Calculated properties

Compound, Space group, System, Functional, Remark, net magnetic moment μ [μ_B/atom]
Mn2Fe2Co, Fmmm, "(010) surface, 7.9 Å film", DFT (r2SCAN), -, 3.06
TiRb2F5, Immm, -, SCAN+rVV10, -, 0.12
Pd3Eu, Pm-3m, -, PBEsol+SOC, -, 1.58
InPd2Tm2, P4/mbm, -, DFT (r2SCAN), -, 0.66
Al3Pd2Co, P4/mmm, "(1 0 1) facet, film 11.1 angstroms in thickness", hybrid DFT (HSE06), -, 0.24
HgCoZr, P-62m, -, DFT (r2SCAN), doubtful: the cell isn't fully relaxed, 0.29
AlAg2Ti, P4/mmm, "(1 1 0) facet, film 4.2 angstroms in thickness", r²SCAN+rVV10, -, 0.41
Pb2FeLiO6, C2/c, "(0 1 0) facet, film 7.9 angstroms in thickness", DFT (r2SCAN), not the ground state, 0.31
NbFeSe2, P21/c, -, r²SCAN+D3(BJ), -, 0.50
GaNiFe2, I4/mmm, "(1 0 0) facet, film 3.5 angstroms in thickness", DFT (r2SCAN), -, 1.58
AuPd3Fe2, P4/mmm, "(1 1 0) facet, film 3.9 angstroms in thickness", DFT (LDA), -, 1.23
Co3Ta, P6_3/mmc, "(0001) facet, film 10.3 angstroms in thickness", DFT (r2SCAN), -, 0.57